DFT results

* (201̄) Hf₂TiC₂ surface in C2/m: DFT (r2SCAN) surface energy 2.0 J/m²
* (001) NaNi₃O₆ surface in C2/m: DFT (r2SCAN) (remark: may be polar) surface energy 0.8 J/m²
* (101̄2) Ti₁₀In₃Sb₃ surface in P6̄2m: DFT (r2SCAN) surface energy 1.4 J/m²
* (331) L21 Rh₂NiSn surface: DFT (r2SCAN) surface energy 1.8 J/m²
* (110) tetragonal tungsten monoboride surface: DFT (r2SCAN) surface energy 2.5 J/m²
* Fe6BC in Pmc21, (111) surface: DFT (r2SCAN) surface energy 2.4 J/m²
* (101) SrNdAlO₄ surface in I4mm: r2SCAN+rVV10 surface energy 1.8 J/m²
* Cs₂I₃O₈(IO₃) in P6₃, (0001) surface: DFT (r2SCAN) (remark: may be polar) surface energy 0.4 J/m²
* (101) YCu₂Si₂ surface in P4/nmm: DFT (r2SCAN) surface energy 1.5 J/m²
* (110) Hg₂In₅Te₂ surface in Cmce: r2SCAN+rVV10 (remark: perhaps lowered by a distortion) surface energy 0.4 J/m²
* Sr6Nb2O11 in P1, (1-21) surface: DFT (r2SCAN) surface energy 1.0 J/m²
* (311̄) Fe₁₃Ge₂ surface in C2/m: DFT (r2SCAN) surface energy 2.3 J/m²